DFT results

Formula & Symmetry & Case & measured & Method & Remark & Electron affinity (EA) [eV] \\
\hline
diamond-cubic germanium & #227 & (1 1 1) face, slab thickness 13.1 Å, H-passivated & - & PBE & - & 3.84 \\
wurtzite cadmium(II) selenide & #186 & (112̄0) face, d_slab = 8.6 Å & CdSe (wurtzite, P63mc): electron affinity = 4.95 eV (300 K) & PBE & - & 4.24 \\
Mo₃WSe₆Te₂ & - & two-dimensional (2D) nanosheet & - & HSE06@PBE & doubtful & 3.28 \\
LiBiCl₄ & #12 & two-dimensional (2D) nanosheet, layer count 2 & - & PBE+D3(BJ) & - & 4.56 \\
wolframite-type scandium orthotantalate & - & (0 0 1) face, d_slab = 10.3 Å & - & LDA & - & 3.88 \\
Ga₃PAs₂ & #119 & (1 0 0) face, d_slab = 4.0 Å & - & PBEsol & - & 3.75 \\
MgHgZnS3 & P3m1 & (11-20) surface, 6.0 Å film & - & HSE06@PBE & - & 3.64 \\
trimagnesium diphosphide & #164 & (112̄0) face, d_slab = 10.3 Å & - & r2SCAN & - & 3.22 \\